| formula | system | method | remark | result |
|---|---|---|---|---|
| amorphous In-Ga oxide (In:Ga = 1:5) | Ga atom (bonded to 4 O; 2.66 Å from the defect) at interstitial H (charge +1; as a hydroxyl; nearest metals Ga at 2.4 Å, Ga at 2.5 Å, In at 2.5 Å, Ga at 2.7 Å and Ga at 3.3 Å) | r2SCAN meta-GGA | such values missed their lab check; a learned potential made the glass | ⁷¹Ga quadrupole coupling C_Q (eQV_zz/h) -19.0 MHz; quadrupolar asymmetry 0.72 |
| amorphous multicomponent oxide with In, Ga and Zn cations in a mole ratio of 2:3:1 | Ga atom (with a share of the trapped electrons; neighbours O at 1.85, 1.87 and 2.06 Å; nearest metal Ga at 2.47 Å; 1.79 Å from the defect) at an O vacancy holding one H (charge -1; as H on metal; the missing O was bonded to 1 In, 2 Ga and 1 Zn; nearest metals Ga at 1.6 Å, Ga at 1.8 Å, Zn at 2.5 Å, In at 2.8 Å and Ga at 3.3 Å) | LAK on r2SCAN geometries | such values missed their lab check; a learned potential made the glass; metals trap two of the electrons, and in HSE06 such forms are almost never as stable as charge +1 | ⁷¹Ga quadrupole coupling C_Q (eQV_zz/h) 36.0 MHz; quadrupolar asymmetry 0.58 |
| amorphous multicomponent oxide with In, Ga and Zn cations in a mole ratio of 1:2:1 | Ga atom (bonded to 5 O; 3.71 Å from the defect) at an O vacancy holding one H (charge +1; as H on metal; the missing O was bonded to 1 In and 2 Zn; nearest metals Zn at 1.9 Å, In at 1.9 Å, Zn at 1.9 Å, Ga at 3.5 Å and Ga at 3.7 Å) | r2SCAN meta-GGA | such values missed their lab check; a learned potential made the glass; includes a lasting rearrangement of the glass | ⁷¹Ga quadrupole coupling C_Q (eQV_zz/h) 16.3 MHz; quadrupolar asymmetry 0.84 |
| amorphous In-Ga-Zn oxide (In:Ga:Zn = 3:1:1) | Ga atom (bonded to 6 O at 1.90 to 2.17 Å), defect-free, quenched sample 5 | r2SCAN with semicore states | such values missed their lab check; a learned potential made the glass | ⁷¹Ga quadrupole coupling C_Q (eQV_zz/h) 8.1 MHz |